Simulation summary

Q: What does MACE-MPA-0 (machine-learned potential) give for Cu2CaSnSSe3 in Cm, monoclinic?
A: The wavenumber of the lowest-lying optical phonon at the Brillouin zone centre (negative if imaginary) is 43.65 cm⁻¹.